First-principles data

decomposition of surface-bound BI<sub>3</sub> to surface-bound BI<sub>2</sub> and iodine adatom on Mo(321) by rev-vdW-DF2 (remark: the saddle is mainly another motion than the bond's breaking; a reactant or product has no intact minimum; further bonds break past the saddle) -> B-I bond length in the transition state (breaking bond) 2.46 angstrom, imaginary frequency of the transition state (magnitude, rigid slab) 156 cm-1, q<sub>Bader</sub>(ads) at the TS -0.75 e, ZPE difference between transition state and initial state 0.00 eV